reaction MoCl4I(g) + e⁻ → MoCl4⁻(g) + I(g)
functional: PBE0-D3(BJ)//ωB97X-D3(BJ)
remark: not checked against measurements
thermodynamic energy threshold E_thr at 0 K: -2.00 eV

clean (111) surface of copper, HfI4 adsorbed, in-plane cell area 0.88 nm²
functional: r²SCAN+rVV10
molecular ΔE_ads (negative for binding): -2.83 eV

gaseous Pt(CO), name: carbonylplatinum
functional: ωB97M-V without VV10//ωB97X-D3(BJ)
permanent dipole moment (PDM): 2.56 D

alpha-quartz SiO2, Pt-on-Si substitution (PtSi), lowest-energy structure taken separately for each charge
functional: DD-r²SCAN
remark: the spin is unsure; not checked against measurements
transition level ε(0/1+) measured from the VBM: 2.58 eV
pressure derivative of the (+1/0) level position above the valence-band maximum: 172 meV/GPa
pressure coefficient of the depth of the (+1/0) charge transition level below the conduction band edge: -43 meV/GPa

(CH3)3CNH2(ads) → CH3C(CH2)(CH3)NH2(ads) + H(ads) on the Ru(0001) surface
functional: rev-vdW-DF2
transition-state C–H bond length for the bond being broken: 1.55 Å
magnitude of the imaginary vibrational wavenumber at the saddle point, slab kept rigid: 984 cm⁻¹
transition-state net Bader charge of the adsorbate: -0.04 e
E_ZPE(TS) − E_ZPE(IS): -0.16 eV

rutile SnO2, N-on-O substitution (NO), charge +1, spin 1, about Cs symmetry, nucleus: Sn with 5 O at 1.99 to 2.06 Å and 1 N at 2.43 Å, 2.43 Å from the atom with the most spin
functional: HSE06
remark: this charge is never the stable one; the isotropic part lacks core polarization
smallest-magnitude ¹¹⁹Sn A-tensor principal component: 282 MHz
intermediate-magnitude principal value of the ¹¹⁹Sn hyperfine tensor: 302 MHz
principal ¹¹⁹Sn hyperfine coupling constant of largest magnitude: 303 MHz

GaP in F-43m, Ga-site Sb at the (111) ISF, charge state 0, relative to its bulk site
functional: HSE06 on r²SCAN geometries (VASP)
remark: not checked against measurements
site energy at 0.4 Å from the fault center toward the cation face (hexagonal stacking): -0.264 eV
site energy at 2.8 Å from the fault center toward the anion face (hexagonal stacking): -0.041 eV

wz-AlN with O impurities on 6.25% of anion lattice sites, compensated by vacancies on 2.08% of cation lattice sites, (0001) thin film biaxially strained by +1%, Al47N45O3 simulation cell
functional: r²SCAN+rVV10
remark: this method missed its lab check
electromechanical coupling factor kt²: 9.0 %